Formula & Case & Functional & Remark & Result \\
\hline
Sc-doped wurtzite GaN with Sc on 41.7% of cation sites & (0001) film at -2% biaxial strain, one quasi-random Ga28Sc20N48 cell, uniform polarization reversal through the layered hexagonal structure & HSE06 on r²SCAN+rVV10 geometries & not checked against measurements & ferroelectric switching barrier 396.3 meV per formula unit \\
reaction CpH* → (Cp)* + H* on Sc/Si-terminated ScSi(010) (axes c < a < b) & - & RPBE//rev-vdW-DF2 & - & energy barrier for the surface reaction from the adsorbed initial state 0.13 eV; saddle-point energy with respect to the gaseous reactant -0.18 eV \\
Sb4 cluster adsorbed on clean alpha-Al$_{2}$O$_{3}$(0001) & lowest form found, unreacted with the surface & rev-vdW-DF2 & the same calculation in r2SCAN+rVV10 missed its lab check & E$_{b}$/n relative to isolated adatoms (positive = attractive) 1.43 eV; energy to remove one atom from the cluster as an isolated adatom 1.94 eV; average binding energy per atom of the supported cluster, free-atom reference (positive = bound) 2.66 eV; fragmentation energy, N → 2 + 2 atoms, both fragments adsorbed 1.49 eV \\
adsorbed RhI splitting into Rh* and I* on Si-terminated MnP-type RhSi(011) (cell axes ordered b < a < c) & - & optB88-vdW//rev-vdW-DF2 & the same calculation in rev-vdW-DF2 missed its lab check; the top lies below the separated reactants or products & energy barrier for the surface reaction from the adsorbed initial state 0.50 eV \\
cleavage of the Si-N bond in SiF$_{3}$-NHSiH$_{3}$ (Si3N4 cluster model) by aqueous F⁻ in the presence of NH$_{4}$⁺ & 3 further explicit waters, etchant at 1 mol/L, its parts already together, associative path & r²SCAN-D4/SMD//B3LYP-D4 & this method missed its lab check; in ωB97M-V/SMD it lies below a neighboring minimum, so is no barrier from that side & Gibbs free energy of TS2 (Si–O bond formation) relative to the separated reactants at 25 °C 4.3 kJ mol⁻¹; ΔG(isolated reactants → TS4 with 2 H transfers) at 25 °C -42.6 kJ mol⁻¹ \\
amorphous SiO$_{2}$ with 4.1 OH per 100 Å² of surface & reaction O-H* + WCl5 → O-WCl4* + HCl at a full inhibitor layer of bis(dimethylamino)dimethylsilane (bound by SiMe2(NMe2)2 + H* → SiC4H12N* + C2H7N; 2.1 per nm²), 1.45 nm² cell, gas at 10 Pa & transition-state theory on r²SCAN+rVV10 & not checked against measurements; an unconfirmed saddle; one patch of a glass that a learned potential made; the slab has a lower form; with estimated vibrations & Arrhenius activation energy of the reaction from the adsorbed state at 400 °C 1.13 eV; log10 of the prefactor of the reaction from the adsorbed state in s⁻¹ at 400 °C 13.2; log10 of the surface reaction rate constant relative to the adsorbed state, k in s⁻¹, T = 400 °C 4.8; decadic logarithm of the reverse reaction rate constant, k in s⁻¹, at 400 °C 11.5; lg of the reactive collision probability at the surface at 400 °C -4.9 \\
amorphous HfO$_{2}$ with 6.7 OH per 100 Å² of surface & tetrakis(ethylmethylamido)hafnium adsorbed on a full inhibitor layer of trimethoxy(propyl)silane (bound by Si(nPr)(OMe)3 + H* → SiC5H13O2* + CH4O; 2.5 per nm²), 1.19 nm² cell & transition-state theory on r²SCAN+rVV10 & not checked against measurements; one patch of a glass that a learned potential made; with estimated vibrations & log10 k$_{des}$ (k$_{des}$ in s⁻¹) for desorption of the intact molecule at 150 °C 12.9 \\
amorphous Ga-Zn oxide (Ga:Zn = 5:1) & O atom (neighbours Ga at 1.84 Å (which has 4 O), Ga at 1.87 Å (5 O), Ga at 1.94 Å (3 O); 2.93 Å from the defect) at an O vacancy (charge +1; the missing O was bonded to 3 Ga; nearest metals Ga at 1.6 Å, Ga at 2.0 Å, Ga at 2.1 Å, Zn at 3.1 Å and Ga at 3.1 Å) & LAK on r²SCAN geometries & a learned potential made the glass; this form is never the stable one in HSE06 & s-like net spin within the atom's PAW radius 0.009 electrons; atomic p spin population (PAW sphere) 0.045 electrons \\